Calculated properties

[r2SCAN] Ta2O2N [P2_1/m, monoclinic], non-spin-polarized: formation energy from the elements = -2.12 eV atom⁻¹
[r²SCAN+rVV10] BiAgMgAcAs [P3m1, trigonal]: formation energy from the elements = -0.79 eV atom⁻¹